Calculated properties

thermal ALD of molybdenum films on Mo(321) by sequential exposures to Mo(N(CH$_3$)$_2$)4 and B$_2$H$_6$, doses: 10 Pa for 2 s then 100 Pa for 10 s, with 5 s purges
functional: a mean-field microkinetic model on RPBE//rev-vdW-DF2 (worse than guessing on published processes)
remark: this model missed its lab check; every site acts as a step edge in the model; the model has no sink for the precursor's carbon, so any that stays limits growth; saturation is unsure, as dense layers rebuild the surface; no growth of Mo, with solid MoB2 favoured; that may be false, as this functional puts deposition too far uphill
net Mo loading per cycle at T = 100 °C: 0.00 atoms/nm²